crystal, space group, method, result
TaNb3Se2, "P4mm, tetragonal", r²SCAN, relative area of the most exposed facet family in the Wulff construction 89 %; degree of flatness of the equilibrium particle shape 16.54; elongation of the equilibrium morphology 1; ECS sphericity 0.34
Au2ZnAl, P4mm, r²SCAN, V/N 16.4 Å³/atom
YCu5Al7, "Imm2, orthorhombic", r²SCAN, bulk modulus B_0 120 GPa
LaMgPd, "P-62m, hexagonal", PBEsol, V/N 23.1 Å³/atom
Hf3MoZn2, Cmmm, r²SCAN, formation energy from the elements -0.22 eV per atom
Gd3Pd5, "Cmcm, orthorhombic", r²SCAN, bulk modulus B_0 104 GPa
Zn8Se7S, "F-43m, cubic", HSE06, calculated band gap 2.39 eV
Nb5C2, C2/c, "a search for other structures (r2SCAN, from learned potentials' guesses)", energy difference E(lowest other structure found) − E(crystal) -36 meV per atom
zinc-blende SnGe(100) surface, -, r2SCAN+rVV10, surface energy σ 0.97 J/m^2
RbZn4(BO3)3(10-2) surface, "P2/c, monoclinic", r²SCAN, surface energy σ 0.64 J/m^2
CsTmW2O8, P-3m1, HSE06, formation energy from the elements -2.60 eV per atom
Zr7TcO16, "P1, triclinic", r²SCAN, formation energy from the elements -3.43 eV per atom